Computed values

Compound & Symmetry & System & Theory & Remark & Result \\
\hline
In₃Cu₅O₄ & Cm & pressure: 7.5 GPa & SevenNet-0 (machine-learned potential) & - & cell volume per atom 15 Å3/atom \\
CuPt-ordered In2PAs & R3m & +1% uniaxial strain along [0001] & PET-MAD-S 1.6+D3(BJ) (machine-learned potential) & - & lowest optical phonon frequency at Γ (imaginary shown as negative) 47.35 cm^-1 \\
Ag₂Ga₂SeS₃ & P1 & under biaxial strain of +1.2% in the (001) plane & SevenNet-l3i5 (machine-learned potential) & doubtful & total energy per atom referenced to zero strain 1.498 meV/atom; ⟨σ∥⟩ (tension positive) 0.854 GPa \\
Fe7Ni & C2/m & +0.8% uniaxial strain along [100] & PET-OMat-S (machine-learned potential) & - & total energy per atom referenced to zero strain 0.569 meV/atom; uniaxial stress (+ tensile, − compressive) 1.960 GPa \\